Calculated properties

At the r2SCAN level, a Ga atom (bonded to 4 O; 2.81 Å from the defect) at an O vacancy holding one H (charge -1; as H on metal; the missing O was bonded to 2 Ga and 1 Zn; nearest metals In at 2.0 Å, In at 2.1 Å, In at 2.4 Å, Ga at 2.8 Å and Ga at 3.5 Å) in a-InGaZnO4 (remark: not checked against measurements; a learned potential made the glass; it may ionize in a larger cell; metals trap two of the electrons, and in HSE06 such forms are almost never as stable as charge +1; without the cell's charged background, about 0.2 eV higher per unit of positive charge; with the core hole its sign may differ) shows an initial-state gallium 1s core-electron binding energy minus its mean value in the film without defects of -0.29 eV and an initial-state ΔBE(Ga 1s) vs. the same atom without the defect of -0.46 eV. According to r2SCAN, a Ga atom (bonded to 5 O; to 4 O without the defect; 2.96 Å from the defect) at interstitial H (charge -1; as H on metal; nearest metals Zn at 1.6 Å, Ga at 1.9 Å, Zn at 2.3 Å, Ga at 2.8 Å and Ga at 3.0 Å) in a-InGaZnO (In:Ga:Zn = 2:3:1) (remark: not checked against measurements; a learned potential made the glass; usually not the lowest form at this charge; without the cell's charged background, about 0.2 eV higher per unit of positive charge; with the core hole its sign may differ) has an initial-state gallium 1s core-electron binding energy minus its mean value in the film without defects of -0.21 eV and an initial-state ΔBE(Ga 1s) vs. the same atom without the defect of -0.32 eV.